Within HSE06 on r2SCAN geometries, a Ga atom (bonded to 4 O; 2.92 Å from the defect) at interstitial H (charge +1; as a hydroxyl; nearest metals Ga at 2.5 Å, Ga at 2.6 Å, Zn at 2.6 Å, In at 2.7 Å and Ga at 2.9 Å) in InGaZnO4 in a low-density amorphous state at 5.24 g/cm³ (remark: such values missed their lab check; a learned potential made the glass) is found to have a ⁷¹Ga quadrupolar coupling constant C_Q of 17.8 MHz.